First-principles data

Ti₆GaSb(011) in Amm2 by r²SCAN → surface energy per unit area 1.5 J m⁻²
Ag₂CdSnSeS₃(230) in Pc by r²SCAN → surface energy per unit area 0.3 J m⁻²